First-principles data

PET-OMAD-S+D3(BJ) (machine-learned potential) gives orthorhombic Al6P2As3Sb (No. 25) a Voigt–Reuss–Hill shear modulus of 35.70 GPa, a Hill Young's modulus E_H of 92.14 GPa, a Poisson's ratio ν_H in the Hill approximation of 0.291, an empirical Vickers hardness estimate of 5.390 GPa, a polycrystalline longitudinal sound velocity of 5.842 km s⁻¹ and a polycrystalline shear wave velocity of 3.174 km s⁻¹.
PET-OMat-S (machine-learned potential) gives Ag2CdGeS2Te2 (Fmm2) a Voigt–Reuss–Hill shear modulus of 12.95 GPa, a Hill Young's modulus E_H of 35.34 GPa, a Poisson's ratio ν_H in the Hill approximation of 0.365, a polycrystalline longitudinal sound velocity of 3.383 km s⁻¹, a polycrystalline shear wave velocity of 1.561 km s⁻¹ and a θ_D from the mean sound velocity of 172.2 K.
SevenNet-0 (machine-learned potential) predicts that Mg4InGaSb2N8 (Pm) has a Voigt–Reuss–Hill shear modulus of 56.93 GPa, a Hill Young's modulus E_H of 147.9 GPa, a highest phonon frequency at q = 0 for the cell used in the calculation of 675.4 cm⁻¹, a Poisson's ratio ν_H in the Hill approximation of 0.299, a polycrystalline longitudinal sound velocity of 6.457 km s⁻¹ and a polycrystalline shear wave velocity of 3.457 km s⁻¹.
PET-OMat-S (machine-learned potential) predicts that rhombohedral Mo4Pt (No. 166) has a Voigt–Reuss–Hill shear modulus of 86.38 GPa, a Hill Young's modulus E_H of 231.3 GPa, an elastic constant C11 of 384.1 GPa, an elastic constant C12 of 213.8 GPa, an elastic constant C13 of 137.1 GPa and an elastic constant C33 of 411.9 GPa.
PET-OMAD-S (machine-learned potential) predicts that Cd3BiBr2Cl (Pm) has a Voigt–Reuss–Hill shear modulus of 7.49 GPa, a Hill Young's modulus E_H of 19.62 GPa, a Poisson's ratio ν_H in the Hill approximation of 0.309, a polycrystalline longitudinal sound velocity of 2.402 km s⁻¹, a polycrystalline shear wave velocity of 1.262 km s⁻¹ and a θ_D from the mean sound velocity of 125.7 K.
MACE-MPA-0 (machine-learned potential) gives monoclinic ordered K0.5Li0.5TlO (No. 8) a Voigt–Reuss–Hill shear modulus of 10.71 GPa, a Hill Young's modulus E_H of 27.69 GPa, a Poisson's ratio ν_H in the Hill approximation of 0.292, a polycrystalline longitudinal sound velocity of 2.443 km s⁻¹, a polycrystalline shear wave velocity of 1.324 km s⁻¹ and a θ_D from the mean sound velocity of 156.9 K.
MACE-MPA-0 (machine-learned potential) predicts that monoclinic ordered MgYCuAs0.5P1.5 (No. 8) has a Voigt–Reuss–Hill shear modulus of 37.35 GPa, a Hill Young's modulus E_H of 92.27 GPa, a highest phonon frequency at q = 0 for the cell used in the calculation of 325.6 cm⁻¹, a ΔE_mix vs. P3m1 MgYCuP2 and P3m1 MgYCuAs2 of 6.199 meV per atom, a Poisson's ratio ν_H in the Hill approximation of 0.235 and a polycrystalline longitudinal sound velocity of 4.928 km s⁻¹.
MACE-MPA-0 (machine-learned potential) predicts that tetragonal Pd5AlGe (No. 123) has a Voigt–Reuss–Hill shear modulus of 58.57 GPa, a Hill Young's modulus E_H of 156.0 GPa, an elastic constant C11 of 211.9 GPa, an elastic constant C12 of 113.7 GPa, an elastic constant C13 of 132.6 GPa and an elastic constant C33 of 207.6 GPa.
PET-MAD-S 1.6 (machine-learned potential) gives Mg2Zr2Au2AgZn (P-4m2) a Voigt–Reuss–Hill shear modulus of 26.73 GPa, a Hill Young's modulus E_H of 73.27 GPa, an elastic constant C11 of 144.2 GPa, an elastic constant C12 of 53.80 GPa, an elastic constant C13 of 85.31 GPa and an elastic constant C33 of 112.9 GPa.
MACE-MPA-0 (machine-learned potential) predicts that tetragonal BaAl2PtAu (No. 107) has a Voigt–Reuss–Hill shear modulus of 22.86 GPa, a Hill Young's modulus E_H of 59.13 GPa, an elastic constant C11 of 85.82 GPa, an elastic constant C12 of 33.24 GPa, an elastic constant C13 of 37.36 GPa and an elastic constant C33 of 53.00 GPa.
PET-MAD-S 1.6 (machine-learned potential) predicts that half-Heusler LiAlSn (No. 216) has a Voigt–Reuss–Hill shear modulus of 38.56 GPa, a Hill Young's modulus E_H of 92.09 GPa, an elastic constant C11 of 88.51 GPa, an elastic constant C12 of 31.02 GPa, an elastic constant C44 of 46.94 GPa and a Poisson's ratio ν_H in the Hill approximation of 0.194.
MACE-MPA-0 (machine-learned potential) gives Mg2Cu3P (R-3m) a Voigt–Reuss–Hill shear modulus of 42.01 GPa, a Hill Young's modulus E_H of 108.8 GPa, an elastic constant C11 of 142.7 GPa, an elastic constant C12 of 56.31 GPa, an elastic constant C13 of 54.66 GPa and an elastic constant C33 of 180.7 GPa.
PET-OMAD-S (machine-learned potential) gives monoclinic ordered PbSe0.5S0.5 (No. 12) a Voigt–Reuss–Hill shear modulus of 23.61 GPa, a Hill Young's modulus E_H of 61.21 GPa, a highest phonon frequency at q = 0 for the cell used in the calculation of 193.8 cm⁻¹, a Poisson's ratio ν_H in the Hill approximation of 0.296, a polycrystalline longitudinal sound velocity of 3.181 km s⁻¹ and a polycrystalline shear wave velocity of 1.711 km s⁻¹.
vdW-DF2 predicts that cubic Cs2HgSe (No. 225) has a Voigt–Reuss–Hill shear modulus of 6.92 GPa, a Hill Young's modulus E_H of 18.45 GPa, an elastic constant C11 of 23.23 GPa, an elastic constant C12 of 15.82 GPa and an elastic constant C44 of 10.51 GPa.
DFT-HSE06 predicts that orthorhombic Sc3As2S (No. 71) has a Voigt–Reuss–Hill shear modulus of 67.23 GPa, a Hill Young's modulus E_H of 163.8 GPa, a Poisson's ratio ν_H in the Hill approximation of 0.218, a polycrystalline longitudinal sound velocity of 6.433 km s⁻¹, a polycrystalline shear wave velocity of 3.862 km s⁻¹ and a θ_D from the mean sound velocity of 472.9 K.
DFT-PBEsol gives rhombohedral Ca2CdWO6 (No. 146) a Voigt–Reuss–Hill shear modulus of 43.69 GPa, a Hill Young's modulus E_H of 116.7 GPa, an elastic constant C11 of 216.0 GPa, an elastic constant C12 of 118.2 GPa and an elastic constant C13 of 75.40 GPa.